Cl-terminated Si0.5Ge0.5(100)-(2×1) surface with one Cl per dimer atom, etch step (*Ge)GeCl3 + *Ge-Cl → *Ge + *Ge + GeCl4(g) (GeCl4 leaving, with a neighbour's Cl; once the site has reacted with 2 Cl2), at a site where one Ge atom starts bonded to Cl at 2.24, Si at 2.38, Si at 2.38, Si at 2.43 Å, 1.22 nm² cell | transition-state theory on r²SCAN+rVV10 (remark: this method missed its lab check on barriers; a lower path may exist; includes the strain of a crowded layer; one random arrangement of the alloy) | log10 k_f (s⁻¹) at 25 °C, from an intermediate over the barrier 3.3 | log10 k_f (s⁻¹) at 250 °C, from an intermediate over the barrier 7.4 | log10 k_f (s⁻¹) at 600 °C, from an intermediate over the barrier 9.5
α-cristobalite SiO2(101) with 4.9 single silanols per nm², reaction O-Ru(C5H5)(CO)2* + H2O → O-Ru(OH)(CO)2* + CpH (co-reactant's ligand exchange; following O-H* + RuCpEt(CO)2 → O-Ru(C5H5)(CO)2* + C2H6; the grafted Ru is bonded to one O of the surface), 1.63 nm² cell | transition-state theory on HSE06-D3(BJ)//r²SCAN+rVV10 (remark: r2SCAN+rVV10 missed its lab check on barriers; the products lie above the transition state) | lg(k/s⁻¹), adsorbed state → TS, at 300 °C -2.8 | lg(k/s⁻¹), adsorbed state → TS, at 400 °C -0.4
Cl-terminated Si(001)-(2×1) with rebonded SB steps, reaction SiH4(g) + Cl* → SiH3* + HCl(g) (exchange with a surface group; the two bonds swap partners) at a surface Si atom that is rebonded to a step, 4.73 nm² cell | transition-state theory on ωB97M-V//r²SCAN+rVV10 (remark: not checked against measurements) | lg(k/s⁻¹), adsorbed state → TS, at 800 °C 3.1
β-Si3N4(0001) with 6.0 NH2 and 6.0 NH per nm², reaction N-H* + SiH2Cl2 → N-SiH2Cl* + HCl (first ligand exchange), 1.50 nm² cell | transition-state theory on ωB97M-V//r²SCAN+rVV10 (remark: r2SCAN+rVV10 missed its lab check on barriers; the products lie above the transition state; the saddle may be that of another motion) | lg(k/s⁻¹), adsorbed state → TS, at 300 °C 9.4 | lg(k/s⁻¹), adsorbed state → TS, at 400 °C 9.8